Computed values

formula; space group; method; shear modulus [GPa]; E [GPa]
monoclinic Pd9Te4; #14; DFT (r2SCAN); 29; 80